Calculations on a Zn atom (bonded to 4 O; 2.78 Å from the defect) at an O vacancy holding two H (charge 0; as two H on metals; the missing O was bonded to 2 Ga and 1 Zn; nearest metals Zn at 1.8 Å, Ga at 2.0 Å, Ga at 2.2 Å, In at 3.6 Å and Zn at 3.7 Å) in a-InGaZnO4 obtained at a quenching rate of 270 K ps⁻¹ with HSE06 on r²SCAN geometries (remark: such values missed their lab check; a learned potential made the glass; includes a lasting rearrangement of the glass) yield a nuclear quadrupole coupling constant C_Q of ⁶⁷Zn of -25.5 MHz.
With HSE06 on r²SCAN geometries, we obtain for a Zn atom (bonded to 5 O; 3.17 Å from the defect) at an O vacancy holding one H (charge +1; as H on metal; the missing O was bonded to 2 In and 2 Zn; nearest metals In at 2.1 Å, Zn at 2.2 Å, In at 2.5 Å, Zn at 2.7 Å and Zn at 2.7 Å) in amorphous In-Zn mixed oxide with a molar In-to-Zn ratio of 1:3 (remark: such values missed their lab check; a learned potential made the glass) a nuclear quadrupole coupling constant C_Q of ⁶⁷Zn of 21.8 MHz.
Calculations on a Zn atom (bonded to 4 O; 3.96 Å from the defect) at an O vacancy (charge +2; the missing O was bonded to 1 In and 3 Zn; nearest metals Zn at 2.0 Å, Zn at 2.0 Å, Zn at 2.3 Å, In at 2.7 Å and In at 3.3 Å) in amorphous In-Zn oxide (In:Zn = 2:1) with r2SCAN (remark: such values missed their lab check; a learned potential made the glass) yield a nuclear quadrupole coupling constant C_Q of ⁶⁷Zn of -22.1 MHz and an EFG asymmetry parameter η of 0.33.
With LAK on r²SCAN geometries, we obtain for a Zn atom (bonded to 4 O; 3.62 Å from the defect) at an O vacancy holding two H (charge 0; as two H on metals; the missing O was bonded to 1 Ga and 2 Zn; nearest metals Zn at 1.8 Å, Zn at 1.9 Å, Ga at 2.4 Å, Zn at 3.3 Å and Ga at 3.3 Å) in non-crystalline In–Ga–Zn oxide with [In]:[Ga]:[Zn] = 1:1:4 (remark: such values missed their lab check; a learned potential made the glass; the sign means little, as η is near 1) a nuclear quadrupole coupling constant C_Q of ⁶⁷Zn of 13.8 MHz.
Calculations on a Zn atom (bonded to 4 O at 1.93 to 2.02 Å) (the higher in coupling of 2 such) in amorphous In-Zn oxide (In:Zn = 1:1) (defect-free, quenched sample 1) with r2SCAN (remark: such values missed their lab check; a learned potential made the glass) yield a nuclear quadrupole coupling constant C_Q of ⁶⁷Zn of 15.9 MHz and an EFG asymmetry parameter η of 0.53.
With LAK on r²SCAN geometries, we obtain for a Zn atom (neighbours O at 1.92, 1.99, 2.07 and 2.21 Å; H at 1.68 Å; nearest metal Zn at 2.77 Å; 1.68 Å from the defect) at interstitial H (charge -1; as H on metal; nearest metals Zn at 1.7 Å, In at 1.7 Å, Zn at 2.5 Å, In at 3.1 Å and In at 3.3 Å) in non-crystalline In–Ga–Zn oxide with [In]:[Ga]:[Zn] = 5:1:3 (remark: such values missed their lab check; a learned potential made the glass; usually not the lowest form at this charge) a nuclear quadrupole coupling constant C_Q of ⁶⁷Zn of 25.6 MHz and an EFG asymmetry parameter η of 0.47.
Calculations on a Zn atom (bonded to 4 O at 1.97 to 2.05 Å) (the lower in coupling of 2 such) in non-crystalline In–Ga–Zn oxide with [In]:[Ga]:[Zn] = 5:1:6 (undefected host, quenched structure no. 1) with r²SCAN with semicore states (remark: such values missed their lab check; a learned potential made the glass) yield a nuclear quadrupole coupling constant C_Q of ⁶⁷Zn of -19.6 MHz.
With HSE06 on r²SCAN geometries, we obtain for a Zn atom (bonded to 4 O; 3.43 Å from the defect) at interstitial H (charge -1; as H on metal; nearest metals Zn at 1.7 Å, In at 1.9 Å, Zn at 2.5 Å, Ga at 3.0 Å and In at 3.1 Å) in non-crystalline In–Ga–Zn oxide with [In]:[Ga]:[Zn] = 3:1:1 (remark: such values missed their lab check; a learned potential made the glass; usually not the lowest form at this charge) a nuclear quadrupole coupling constant C_Q of ⁶⁷Zn of -24.4 MHz.
With LAK on r²SCAN geometries, we obtain for a Zn atom (bonded to 4 O; 2.42 Å from the defect) at interstitial H (charge -1; as a hydroxyl; nearest metals Zn at 2.4 Å, Zn at 2.4 Å, Zn at 2.5 Å, In at 2.8 Å and In at 2.9 Å) in non-crystalline In–Ga–Zn oxide with [In]:[Ga]:[Zn] = 3:1:2 (remark: such values missed their lab check; a learned potential made the glass; metals trap two of the electrons, and in HSE06 such forms are almost never as stable as charge +1) a nuclear quadrupole coupling constant C_Q of ⁶⁷Zn of 21.6 MHz.
With LAK on r²SCAN geometries, we obtain for a Zn atom (bonded to 5 O at 1.91 to 2.34 Å) in amorphous In-Ga-Zn oxide (In:Ga:Zn = 2:1:2) (defect-free, quenched sample 3) (remark: such values missed their lab check; a learned potential made the glass) a nuclear quadrupole coupling constant C_Q of ⁶⁷Zn of -24.2 MHz.
Calculations on a Zn atom (bonded to 5 O; 3.87 Å from the defect) at an O vacancy holding two H (charge 0; as two H on metals; the missing O was bonded to 4 Zn; nearest metals Zn at 1.7 Å, Zn at 1.8 Å, Zn at 2.8 Å, Zn at 2.9 Å and Zn at 3.7 Å) in amorphous Ga-Zn mixed oxide with a molar Ga-to-Zn ratio of 1:5 with LAK on r²SCAN geometries (remark: such values missed their lab check; a learned potential made the glass; the sign means little, as η is near 1) yield a nuclear quadrupole coupling constant C_Q of ⁶⁷Zn of -17.2 MHz.
With HSE06 on r²SCAN geometries, we obtain for a Zn atom (bonded to 4 O; 2.71 Å from the defect) at interstitial H (charge -1; as a hydroxyl; nearest metals Zn at 2.4 Å, Zn at 2.4 Å, In at 2.6 Å, Zn at 2.7 Å and Zn at 2.7 Å) in non-crystalline In–Ga–Zn oxide with [In]:[Ga]:[Zn] = 1:3:6 (remark: such values missed their lab check; a learned potential made the glass; metals trap two of the electrons, and in HSE06 such forms are almost never as stable as charge +1) a nuclear quadrupole coupling constant C_Q of ⁶⁷Zn of -12.2 MHz.
With r2SCAN, we obtain for a Zn atom (bonded to 4 O at 1.93 to 2.09 Å) in amorphous In-Zn oxide (In:Zn = 1:2) (defect-free, quenched sample 1) (remark: such values missed their lab check; a learned potential made the glass) a nuclear quadrupole coupling constant C_Q of ⁶⁷Zn of 22.3 MHz and an EFG asymmetry parameter η of 0.88.
With r²SCAN with semicore states, we obtain for a Zn atom (bonded to 4 O at 1.91 to 2.02 Å) in non-crystalline In–Ga–Zn oxide with [In]:[Ga]:[Zn] = 2:1:1 (undefected host, quenched structure no. 2) (remark: such values missed their lab check; a learned potential made the glass) a nuclear quadrupole coupling constant C_Q of ⁶⁷Zn of -20.0 MHz.
Calculations on a Zn atom (bonded to 4 O at 1.92 to 2.15 Å) in amorphous In-Zn mixed oxide with a molar In-to-Zn ratio of 1:5 (undefected host, quenched structure no. 1) with r²SCAN with semicore states (remark: such values missed their lab check; a learned potential made the glass) yield a nuclear quadrupole coupling constant C_Q of ⁶⁷Zn of 20.2 MHz.
With r²SCAN with semicore states, we obtain for a Zn atom (bonded to 5 O at 1.92 to 2.17 Å) in non-crystalline In–Ga–Zn oxide with [In]:[Ga]:[Zn] = 1:4:1 (undefected host, quenched structure no. 2) (remark: such values missed their lab check; a learned potential made the glass) a nuclear quadrupole coupling constant C_Q of ⁶⁷Zn of 19.9 MHz.
Calculations on a Zn atom (bonded to 4 O; 3.35 Å from the defect) at interstitial H (charge -1; as H on metal; nearest metals In at 1.7 Å, In at 2.4 Å, In at 3.1 Å, Zn at 3.3 Å and Zn at 3.6 Å) in non-crystalline In–Ga–Zn oxide with [In]:[Ga]:[Zn] = 4:2:3 with HSE06 on r²SCAN geometries (remark: such values missed their lab check; a learned potential made the glass; usually not the lowest form at this charge) yield a nuclear quadrupole coupling constant C_Q of ⁶⁷Zn of 22.7 MHz.
With LAK on r²SCAN geometries, we obtain for a Zn atom (bonded to 4 O at 1.88 to 2.04 Å) in amorphous In-Ga-Zn oxide (In:Ga:Zn = 1:1:2) (defect-free, quenched sample 3) (remark: such values missed their lab check; a learned potential made the glass) a nuclear quadrupole coupling constant C_Q of ⁶⁷Zn of 23.2 MHz.